First-principles data

We ran HSE06 ΔSCF on r2SCAN geometries on a Ga atom (neighbours O at 1.88, 1.88 and 1.88 Å; H at 1.67 Å; nearest metal In at 3.07 Å; 1.67 Å from the defect) at an O vacancy holding one H (charge +1; as H on metal; the missing O was bonded to 1 In, 2 Ga and 1 Zn; nearest metals Ga at 2.0 Å, Ga at 2.0 Å, Zn at 2.1 Å, In at 2.4 Å and Zn at 3.7 Å) in amorphous InGaZnO4 of low density (5.24 g/cm³) (remark: not checked against measurements; a learned potential made the glass; the structure isn't a minimum in HSE06; without the cell's charged background, about 0.2 eV higher per unit of positive charge) and found that its Ga 2p BE shift vs. mean Ga BE of the defect-free film is 0.26 eV.